## a-InGaZnO (In:Ga:Zn = 5:1:3), O atom (bonded to 3 In and 1 Zn; 3.10 Å from the defect) at an O vacancy holding one H (charge +1; as H on metal; the missing O was bonded to 3 In and 1 Zn; nearest metals Zn at 1.9 Å, In at 2.1 Å, In at 2.2 Å, In at 2.8 Å and Zn at 3.0 Å)
r²SCAN results
remark: such values missed their lab check; a learned potential made the glass
¹⁷O C_Q: 2.39 MHz
EFG tensor asymmetry: 0.37

## amorphous indium gallium oxide with an atomic In:Ga ratio of 1:5, O atom (bonded to 1 In and 3 Ga; 2.81 Å from the defect) at an O vacancy holding one H (charge +1; as H on metal; the missing O was bonded to 1 In and 2 Ga; nearest metals Ga at 2.0 Å, In at 2.1 Å, Ga at 3.0 Å, Ga at 3.1 Å and Ga at 3.6 Å)
HSE06 on r2SCAN geometries results
remark: such values missed their lab check; a learned potential made the glass
¹⁷O C_Q: 3.02 MHz